Calculated properties

Rh(COD)(Cp)(ads) → Rh(cyclo[CCH$_{2}$CH$_{2}$CHCHCH$_{2}$CH$_{2}$CH])(Cp)(ads) + H(ads) on Rh(100), cod: 1,5-cyclooctadiene | RPBE//rev-vdW-DF2 (remark: only an estimate, as no saddle converged) | forward activation barrier from the adsorbed reactant: 0.94 eV | E$_{TS}$ relative to the gas-phase reactant: 0.67 eV